## Ga-Zn-O in the amorphous phase (Ga:Zn at. ratio 2:1), O atom (of a hydroxyl; neighbours Ga at 1.91 Å (which has 5 O), Zn at 1.94 Å (4 O); H at 0.975 Å; 0.97 Å from the defect) at interstitial H (charge +1; as a hydroxyl; nearest metals Zn at 2.3 Å, Ga at 2.4 Å, Ga at 2.9 Å, Zn at 3.0 Å and Ga at 3.1 Å), 1 eV broadening, energies calibrated against the measured ZnO peak
r2SCAN with half a core hole results
remark: not checked against measurements; a learned potential made the glass; includes a lasting rearrangement of the glass
O K-edge absorption intensity at the top of peak 1 of 3 (as a cross section): 1.20 Mb
peak absorption cross section at the oxygen K edge (2nd peak out of 3): 1.00 Mb
O K-edge NEXAFS cross section at the 3rd of 3 maxima: 0.54 Mb